Tl4O4Cl2IBr (Fmm2)
functional: rVV10
compression modulus: 32 GPa

TiOs2Pb (Fm-3m)
functional: PBEsol
compression modulus: 235 GPa

Ga6AlSb7 (I-4m2)
functional: PBEsol
compression modulus: 52 GPa

Hf4GaP (I422)
functional: PBEsol
compression modulus: 145 GPa

Ni4BP (P4/mmm)
functional: SevenNet-l3i5 (machine-learned potential)
compression modulus: 191 GPa

LiLuOS (P4/nmm)
functional: PET-MAD-S 1.6+D3(BJ) (machine-learned potential)
compression modulus: 77 GPa

HfZr3P2 (I4mm)
functional: HSE06
compression modulus: 140 GPa

Ti4GaO2S (P-6m2)
functional: MACE-MPA-0 (machine-learned potential)
remark: doubtful: it relaxed to a cell whose proportions differ from the given one's by over 8%
compression modulus: 152 GPa

PdAl4Si (P4/mmm)
functional: HSE06
compression modulus: 102 GPa

WNi6Sn (P4/mmm)
functional: HISS
compression modulus: 221 GPa

TaPtAl (F-43m)
functional: PBEsol
compression modulus: 190 GPa

Pd2SSe (P-4m2)
functional: PBEsol
compression modulus: 103 GPa

WMoRu3Rh3 (Amm2)
functional: PBEsol
compression modulus: 326 GPa

Sr2Co6Al3Ga (P-6m2)
functional: SevenNet-0 (machine-learned potential)
compression modulus: 112 GPa

Mg2ZnSSeTe (C2)
functional: MACE-MPA-0 (machine-learned potential)
compression modulus: 47 GPa

AgGaGeSe4 (I-4)
functional: HSE06
compression modulus: 32 GPa

TiZr2Si2 (P4/mbm)
functional: PET-MAD-S 1.6 (machine-learned potential)
compression modulus: 121 GPa

CoAl3 (P63/mmc)
functional: PBEsol
compression modulus: 136 GPa

YRhGe3 (I4mm)
functional: HSE06
compression modulus: 112 GPa

Ba3Ag2Cd2As4 (P-3m1)
functional: PBEsol
compression modulus: 52 GPa

Cs4ZnSb2 (R-3m)
functional: PBEsol+SOC
compression modulus: 11 GPa

In2PbGeTe2 (Cm)
functional: rVV10
compression modulus: 27 GPa

Zr5MoC2N4 (P-6m2)
functional: PET-OMAD-S (machine-learned potential)
compression modulus: 232 GPa

K2PtSe2 (Cmc21)
functional: SevenNet-0 (machine-learned potential)
compression modulus: 25 GPa